Computed values

Q: What does r2SCAN+rVV10 give for the etch step (*Ge)2(*GeH)SiH + H2O2(g) → (*Ge)(*GeH)SiH(OH) + *Ge(OH) (H2O2 breaking the Si-Ge back bond) on H-covered Si$_{0.5}$Ge$_{0.5}$(100) surface (2×1, 1 H on each dimer atom) (central Si with r(Si–H) = 1.49 Å and r(Si–Ge) = 2.38, 2.39, 2.45 Å before reaction, scissile bond 2.39 Å, A$_{cell}$ = 1.22 nm²) (remark: its k-points omit Γ, so the gap may be too wide; one random arrangement of the alloy)?
A: The vacuum-referenced highest occupied eigenvalue of the slab prior to the step is -5.06 eV, the pre-reaction lowest unoccupied energy level of the slab with respect to vacuum is -3.38 eV, the E$_{HOMO}$ − E$_{vac}$ of the slab (after the step, any gaseous product desorbed) is -4.99 eV and the position of the slab's lowest empty electronic level after the step and loss of any gaseous product (vacuum level set to zero) is -3.21 eV.

Q: What does r2SCAN+rVV10 give for the reaction N-H* + AlH3(NMe3) → N-AlH2(NMe3)* + H2 (first ligand exchange) on (0001) face of β-Si$_3$N$_4$ bearing 6.0 NH$_2$ and 6.0 NH per 100 Å² (simulation cell of area 1.50 nm²)?
A: The position of the slab's highest filled level on the vacuum scale prior to the reaction step is -4.24 eV, the lowest unoccupied energy level of the starting slab with respect to vacuum is -0.54 eV and the Δμ$_⊥$ per cell (TS minus unreacted surface, positive toward vacuum) is 0.12 e Å.

Task: estimate the r2SCAN+rVV10 result for the etch step (*O)(*Si)(*SiCl)SiCl + Cl(g) → (*Si)(*SiCl)SiCl2 + *O• (Cl• breaking the Si-O back bond, from the Si side; O inserted in one of its back bonds) on Si(100)-(2×1), with one Cl on each dimer atom (1.18 nm² cell) (remark: its k-points omit Γ, so the gap may be too wide).
Answer: vacuum-referenced highest occupied eigenvalue of the slab prior to the step -6.27 eV and pre-reaction lowest unoccupied energy level of the slab with respect to vacuum -4.56 eV

Task: estimate the r2SCAN+rVV10 result for the etch step (*O)2SiF2 + FNO(g) → (*O)SiF3 + *ONO (FNO breaking the Si-O back bond; once the site has reacted with 1 HF) on a-SiO$_2$ with 4.1 F atoms/nm² (at the Si atom initially bonded to two F (1.56, 1.57 Å) and two O (1.60, 1.60 Å), 1.60 Å bond cleaved, 1.45 nm² surface cell) (remark: one edge is a state of the slab's back; one patch of a glass that a learned potential made; one site of one small amorphous model; the surface is metastable, as it has a lower form).
Answer: vacuum-referenced highest occupied eigenvalue of the slab prior to the step -8.84 eV and pre-reaction lowest unoccupied energy level of the slab with respect to vacuum -2.33 eV

Q: What does r2SCAN+rVV10 give for a neutral Sn atom on Al's site in clean AlN(11-20) (1.07 nm² cell) (remark: its k-points omit Γ, so the gap may be too wide; the reference has a trapped carrier, so it depends on that one's depth)?
A: The highest occupied level of the slab (with Sn in the fifth atomic layer, relative to vacuum) is -3.24 eV and the lowest unoccupied level of the slab (with Sn in the fifth atomic layer, relative to vacuum) is -2.74 eV.

Task: estimate the r2SCAN+rVV10 result for the etch step CH2F2(g) → CH2F (on 1 As) + F (on 1 Ga) (CH2F2 breaking its C-F bond) on adsorbate-free GaAs(110) (in-plane cell area of 1.35 nm²) (remark: its k-points omit Γ, so the gap may be too wide).
Answer: vacuum-referenced highest occupied eigenvalue of the slab prior to the step -5.54 eV and pre-reaction lowest unoccupied energy level of the slab with respect to vacuum -3.86 eV

Task: estimate the r2SCAN+rVV10 result for the reaction NH2* + H2O2 → OOH* + NH3 (surface group's replacement) on GaN(10-10), with one NH2 on each top Ga and one H on each top N (0.99 nm² cell).
Answer: position of the slab's highest filled level on the vacuum scale prior to the reaction step -5.08 eV, lowest unoccupied energy level of the starting slab with respect to vacuum -2.52 eV, E$_{HOMO}$ − E$_{vac}$ of the slab after the reaction step with any gaseous product removed -5.18 eV and slab ε$_{LUMO}$ referenced to the vacuum level (after the step, any evolved gas removed) -2.62 eV

Q: What does r2SCAN+rVV10 give for the etch step (*Ge)SiI3 + HF(g) → *GeH + SiI3F(g) (HF breaking the last Si-Ge back bond) on Ge(111):H (1 H per top Ge) (in-plane cell area of 1.25 nm²) (remark: its k-points omit Γ, so the gap may be too wide)?
A: The vacuum-referenced highest occupied eigenvalue of the slab prior to the step is -4.91 eV, the pre-reaction lowest unoccupied energy level of the slab with respect to vacuum is -3.42 eV and the E$_{HOMO}$ − E$_{vac}$ of the slab (after the step, any gaseous product desorbed) is -4.69 eV.

Q: What does r2SCAN+rVV10 give for the etch step *Al + *OH + HF(g) + H2O(g) → *Al-F + H2O(g) + H2O(g) (HF turning OH into H2O, with H2O as the proton's relay) on (OH + H)/AlN(10$\bar{1}$0) (1 OH per top Al site, 1 H per top N site) (in-plane cell area of 0.93 nm²) (remark: the surface is metastable, as it has a lower form)?
A: The E$_{HOMO}$ − E$_{vac}$ of the slab (after the step, any gaseous product desorbed) is -7.17 eV, the position of the slab's lowest empty electronic level after the step and loss of any gaseous product (vacuum level set to zero) is -2.07 eV and the change in perpendicular dipole moment per cell from the starting surface to the end of the step (positive towards the vacuum, any evolved gas removed) is -0.11 e Å.

Task: estimate the r2SCAN+rVV10 result for the etch step *AlBr + HBr(g) → *AlBr-Br + H (on 1 Br) (HBr splitting its H-Br bond; once the site has reacted with 1 HBr) on Al$_2$O$_3$ (amorphous, clean surface) (initial Al coordination: O at 1.71, O at 1.79, O at 1.82, Br at 2.27 Å, lateral cell area 1.11 nm²) (remark: one patch of a glass that a learned potential made).
Answer: vacuum-referenced highest occupied eigenvalue of the slab prior to the step -7.17 eV, pre-reaction lowest unoccupied energy level of the slab with respect to vacuum -3.13 eV and Δμ$_⊥$ per cell (initial surface → TS, outward positive) 0.07 e Å

Task: estimate the r2SCAN+rVV10 result for the reaction GeH4(g) → GeH3* + H* (dissociative adsorption; GeH3 goes to the In atom and H to the P atom) at the two atoms of one dimer (bare In and bare P) on clean InP(001)-(2×4) mixed-dimer reconstruction (simulation cell of area 2.77 nm²) (remark: its k-points omit Γ, so the gap may be too wide).
Answer: position of the slab's highest filled level on the vacuum scale prior to the reaction step -4.67 eV and lowest unoccupied energy level of the starting slab with respect to vacuum -3.30 eV

Task: estimate the r2SCAN+rVV10 result for the etch step ClF3(g) → ClF2 (on 2 Mg and 1 O) + F (on 2 Mg) (ClF3 breaking its Cl-F bond) on bare MgO(100) (1.41 nm² cell).
Answer: vacuum-referenced highest occupied eigenvalue of the slab prior to the step -5.47 eV and pre-reaction lowest unoccupied energy level of the slab with respect to vacuum -1.40 eV